DFT results

compound & case & theory & remark & change in E$_{ads}$ with respect to the pristine surface (positive = less strongly bound) [eV] \\
\hline
Ru(hfac)2(CO)2 adsorbed on Ru(0001) precovered with 15.7 Zn per nm² & 1.59 nm² cell, hfac: hexafluoroacetylacetonate & r2SCAN+rVV10//rev-vdW-DF2 & the same calculation in rev-vdW-DF2 missed its lab check on clean surfaces; the clean surface was searched harder than the layer; it binds differently on the clean surface & 3.81 \\
Ir(C$_2$H$_4$)$_2$(acac) adsorbed on Ir(111) precovered with 5.6 CO per nm² & 1.61 nm² cell, acac: acetylacetonate & optB88-vdW//rev-vdW-DF2 & the same calculation in rev-vdW-DF2 missed its lab check on clean surfaces; it may split as it lands; it binds differently on the clean surface & 0.79 \\
NH2NH adsorbed on Rh(111) precovered with 1.9 (EtCp) per nm² & 1.57 nm² cell & RPBE//rev-vdW-DF2 & the same calculation in rev-vdW-DF2 missed its lab check on clean surfaces; the clean surface's cell may differ in width & 0.12 \\
O* on EtCp-precovered Mo(110) (2.3 EtCp/nm²) & 1.75 nm² surface supercell & rev-vdW-DF2 & this method missed its lab check on clean surfaces; the clean surface's cell may differ in width & -0.02 \\